{"compound": "trigonal Pt2Ni2Cu2Al9 intermetallic", "space_group": "P-3m1, trigonal", "system": "neutral Al vacancy (V_Al) (next to 6 Al, 4 Cu and 1 Pt), relative to the pure elements, supercell of 45 atoms", "method": "rev-vdW-DF2", "remark": "doubtful: it includes the strain energy of another functional's geometry", "formation energy [eV]": 1.46}
{"compound": "Cd3ZnSe3Te", "space_group": "Cm", "method": "Stillinger-Weber (force field)", "bulk modulus [GPa]": 55}
{"compound": "tetragonal La4YSe5 (lanthanum yttrium selenide)", "space_group": "I4/mmm, tetragonal", "system": "(110) surface plane, 6.0 Å thick layer", "method": "PBEsol", "calculated band gap [eV]": 0.00}
{"compound": "BeCu2Br4", "space_group": "I-42m", "system": "(100) surface, 14.0 Å film", "method": "r2SCAN", "ionization energy [eV]": 5.78}